According to Stillinger-Weber (force field), Cd3Zn3S2Se4 (Cm) has a lowest zone-centre optic mode frequency (negative when imaginary) of 74.24 1/cm.

According to rev-vdW-DF2, rhombohedral Sr₂TeCl₂ (R3̄m) has a lowest zone-centre optic mode frequency (negative when imaginary) of 65.77 1/cm.

At the MEAM (force field) level, Fe3CoNi8 (Cmmm) shows a lowest zone-centre optic mode frequency (negative when imaginary) of 112.5 1/cm.

At the PET-MAD-S 1.6 (machine-learned potential) level, rhombohedral Ta₃Y₂S₆ (R32) shows a lowest zone-centre optic mode frequency (negative when imaginary) of 124.5 1/cm.

At the DFT-PBEsol level, cubic Sr₂UNiO₆ (Fm3̄m) shows a lowest zone-centre optic mode frequency (negative when imaginary) of -156.7 1/cm.

At the SevenNet-0+D3(BJ) (machine-learned potential) level, tetragonal Rb₃MnO₄ (I4̄2m) shows a lowest zone-centre optic mode frequency (negative when imaginary) of -62.45 1/cm.

According to PET-OMAD-S (machine-learned potential), K2CaPbBr6 (Fm-3m) has a lowest zone-centre optic mode frequency (negative when imaginary) of -53.75 1/cm.

According to SevenNet-0+D3(BJ) (machine-learned potential), orthorhombic SiGeO₄ (Cmmm) has a lowest zone-centre optic mode frequency (negative when imaginary) of 195.9 1/cm.

According to EAM (force field), monoclinic NiAgCo₃ (Cm) has a lowest zone-centre optic mode frequency (negative when imaginary) of 109.6 1/cm.

According to MACE-MPA-0 (machine-learned potential), orthorhombic Sc₃NbMn₄ (Pmmm) has a lowest zone-centre optic mode frequency (negative when imaginary) of 50.43 1/cm.

At the rVV10 level, C4H12P10S8 (P-1) (at 1 GPa) shows a lowest zone-centre optic mode frequency (negative when imaginary) of 60.00 1/cm.

At the DFT-PBEsol level, rhombohedral Mg₂InVO₆ (R3) shows a lowest zone-centre optic mode frequency (negative when imaginary) of 129.5 1/cm, an ε_∞ (isotropic average) of 5.371 and a zero-frequency electronic refractive index (directional average) of 2.318.

At the rVV10 level, triclinic C₄H₅N₃Se₅ (P1̄) (remark: doubtful: the cell isn't fully relaxed) shows a lowest zone-centre optic mode frequency (negative when imaginary) of 29.46 1/cm.

According to DFT-PBEsol, hexagonal K₃Bi (P6₃/mmc) (at a pressure of 4 GPa) has a lowest zone-centre optic mode frequency (negative when imaginary) of 15.07 1/cm.

At the MACE-MPA-0 (machine-learned potential) level, CsGa5S8 (C2/m) (remark: doubtful: it relaxed to a cell whose proportions differ from the given one's by over 8%) shows a lowest zone-centre optic mode frequency (negative when imaginary) of 24.03 1/cm.

At the GFN1-xTB (tight binding) level, hexagonal W₃NbSe₈ (P6̄m2) shows a lowest zone-centre optic mode frequency (negative when imaginary) of 12.22 1/cm.